Computed values

| Formula | Symmetry | Case | Theory | Cell volume per atom [Å3/atom] |
|---|---|---|---|---|
| ZnMg3S3Se | R3m | - | LDA | 22.3 |
| Y$_2$ScInN$_4$ | I4/mmm, no. 139 | at p = 9 GPa | r²SCAN | 12.9 |
| SrMgPt$_2$Al | I-4m2, no. 119 | - | LDA | 19.7 |
| Na$_2$GeBr$_2$Cl$_2$ | Cmmm, no. 65 | uniaxially strained by +1% along [010] | GGA-PBEsol | 26.7 |